Q: What does CCSD(T) with measured sublimation enthalpies give for the reaction Mo(N(CH3)2)4(g) + 4 H2O2(g) → Mo(s) + 8 CO(g) + 16 H2(g) + 2 N2(g)?
A: The enthalpy of reaction at 298 K is -5.00 eV.

Q: What does ωB97M-V with measured sublimation enthalpies give for the reaction Ir(MeCp)(cod)(g) + 5 HCHO(g) → Ir(s) + 19/6 cyclo[C(CH2)CHCHCHCH](g) + 5 H2O(g) (cod: 1,5-cyclooctadiene) (remark: this method missed its lab check)?
A: The enthalpy of reaction at 298 K is -1.34 eV.

Q: What does CCSD(T) with measured sublimation enthalpies give for the reaction RuO4(g) + 4 HCHO(g) → Ru(s) + 4 CO2(g) + 4 H2(g)?
A: The enthalpy of reaction at 298 K is -9.50 eV.

Q: What does ωB97M(2) with measured sublimation enthalpies give for the reaction Rh(cod)Cp(g) + 13/2 N2H4(g) → Rh(s) + 13 HCN(g) + 15 H2(g) (cod: 1,5-cyclooctadiene) (remark: the same calculation in ωB97M-V missed its lab check)?
A: The enthalpy of reaction at 298 K is 9.99 eV.